Formula  System  Theory  Remark  Result
substrate-free Hf0.5Zr0.5O2 film with a thickness of 6 cation layers, cut parallel to the (010) plane of the polar Pca21 crystal  polar axis c, Hf and Zr in alternate planes, at +3% biaxial strain, bare  r²SCAN+rVV10  not checked against measurements  mean bond distance from surface O to its 2 nearest-neighbor cations 1.98 Å; average q_Bader of surface O bound to 2 cations -1.21 e; mean bond distance from surface O to its 4 nearest-neighbor cations 2.26 Å; average q_Bader of surface O bound to 4 cations -1.38 e
freestanding (011)-oriented antipolar Pbca HfO2 thin film with a thickness of 12 cation layers  indexed on a 10.0 × 5.2 × 5.0 Å cell, bare  r²SCAN+rVV10  not checked against measurements  mean bond distance from surface O to its 2 nearest-neighbor cations 2.00 Å; average q_Bader of surface O bound to 2 cations -1.26 e; mean bond distance from surface O to its 3 nearest-neighbor cations 2.13 Å; average q_Bader of surface O bound to 3 cations -1.32 e
unsupported (-101) nanosheet comprising 3 cationic layers of m-ZrO2 (P21/c)  bare  r²SCAN+rVV10  not checked against measurements; the film left that phase as it relaxed, and what it became depends on the search  mean bond distance from surface O to its 2 nearest-neighbor cations 2.00 Å; average q_Bader of surface O bound to 2 cations -1.27 e; mean bond distance from surface O to its 3 nearest-neighbor cations 2.12 Å; average q_Bader of surface O bound to 3 cations -1.30 e
substrate-free (001) film of beta-Ga2O3 (C2/m) made up of 8 cationic layers  indexed on a 12.2 × 3.0 × 5.8 Å cell, bare  r²SCAN+rVV10  not checked against measurements  mean bond distance from surface O to its 2 nearest-neighbor cations 1.76 Å; average q_Bader of surface O bound to 2 cations -1.22 e; mean bond distance from surface O to its 3 nearest-neighbor cations 1.94 Å; average q_Bader of surface O bound to 3 cations -1.25 e; mean bond distance from surface O to its 4 nearest-neighbor cations 2.06 Å; average q_Bader of surface O bound to 4 cations -1.30 e
freestanding (100)-oriented rutile TiO2 (P42/mnm) film 6 cation layers thick  at +2% biaxial strain, bare  r²SCAN+rVV10  not checked against measurements  mean bond distance from surface O to its 2 nearest-neighbor cations 1.84 Å; average q_Bader of surface O bound to 2 cations -1.07 e; mean bond distance from surface O to its 3 nearest-neighbor cations 2.00 Å; average q_Bader of surface O bound to 3 cations -1.19 e
(001)-cut slab of θ-Al2O3 (C2/m) with 6 cationic layers and vacuum on both sides  indexed on a 11.8 × 2.9 × 5.6 Å cell, bare  r²SCAN+rVV10  not checked against measurements; it may have no barrier to the lower form; only metastable  mean bond distance from surface O to its 2 nearest-neighbor cations 1.73 Å; average q_Bader of surface O bound to 2 cations -1.61 e; mean bond distance from surface O to its 3 nearest-neighbor cations 1.86 Å; average q_Bader of surface O bound to 3 cations -1.68 e